Simulation summary

* FePtSbO6 (P-31c): r2SCAN+U largest on-site spin moment (sphere-integrated) 4.06 Bohr magnetons, average spin splitting in the highest 1 eV of occupied states 0.022 eV, splitting between spin-up and spin-down bands averaged over the bottom 1 eV of empty states 0.018 eV, min E(other magnetic orders) − min E(altermagnetic orders) 5.8 meV per magnetic atom
* LiCuRhF6 (C2/c): r2SCAN+U largest on-site spin moment (sphere-integrated) 0.80 Bohr magnetons, average spin splitting in the highest 1 eV of occupied states 0.013 eV, splitting between spin-up and spin-down bands averaged over the bottom 1 eV of empty states 0.041 eV, min E(other magnetic orders) − min E(altermagnetic orders) 0.5 meV per magnetic atom